Simulation summary

Compound, Case, Theory, Remark, Result
rs-GaN with 8.33 cation% Zn and 4.17 cation% Nb, "zero stress, one Ga₄₂Zn₄Nb₂N₄₈ special quasirandom structure (SQS)", DFT (LDA), the same calculation in HSE06 missed its lab check, calculated E_gap (counting any defect levels) 0.59 eV
alpha-cristobalite SiO₂(101) with 4.9 surface OCH₃ sites/nm², "reaction OMe* + BuSH → SBu* + MeOH (BuSH = butanethiol), 1.63 nm² periodic slab model", ωB97M-V//r²SCAN+rVV10 with a CCSD(T) cluster correction, not checked against measurements, ΔE_r for forming the adsorbed products from the non-interacting reactants -0.03 eV; reaction energy from the separated reactants to the separated products 0.39 eV; desorption energy of the gaseous by-product 0.42 eV
"freestanding 2H-WS₂ (monolayer, 2% biaxial tensile strain) with one W interstitial inside the sheet", -, r²SCAN+rVV10, the same atoms are lower as another defect; not checked against measurements, binding energy of the free neutral atom to the sheet (positive if bound) 3.28 eV
gas-phase dissociation RuMe → Ru + CH3, -, r²SCAN-D4//ωB97X-D3(BJ), not checked against measurements; an atom's spin-orbit lowering may be too small, 0 K bond dissociation energy 2.23 eV
substitutional chlorine impurity (Cl_O) in amorphous In-Ga-Zn-O of composition In:Ga:Zn = 4:2:3, "Fermi level at E_c, μ referenced to ½E[Cl₂] and ½E[O₂]", DFT-r2SCAN, a learned potential made the glass; not checked against measurements, "root-mean-square deviation of the formation energy from its site average, charge +1 0.54 eV"
B + Pd system (two neutral atoms in free space), "collision: head-on, energy: CM frame, electronic state: lowest found", scalar-relativistic CCSD(T), not checked against measurements, minimum interatomic separation R_min in a collision at 1 eV 1.329 angstrom; minimum interatomic separation R_min in a collision at 3 eV 1.274 angstrom; minimum interatomic separation R_min in a collision at 10 eV 1.153 angstrom; minimum interatomic separation R_min in a collision at 30 eV 0.990 angstrom; minimum interatomic separation R_min in a collision at 300 eV 0.588 angstrom; minimum interatomic separation R_min in a collision at 1000 eV 0.3848 angstrom
gaseous GeF4(NH3), name: amminetetrafluorogermanium, ωB97M-V//ωB97X-D3(BJ), not checked against measurements, VIE 13.23 eV; first adiabatic ionization energy (cation fragmented but still loosely held together) 10.44 eV; adiabatic EA (anion relaxes to weakly associated fragments) 1.06 eV; vertical detachment energy of the anion (weakly bound fragments) 4.00 eV
"initially bare anatase TiO2(101), after replacing 1.7 O per nm² by 2 Cl each", 1.16 nm² cell, HSE06//r²SCAN+rVV10, -, "vacuum level shift relative to the unmodified surface, referenced to the electrostatic potential deep in the slab 0.88 eV"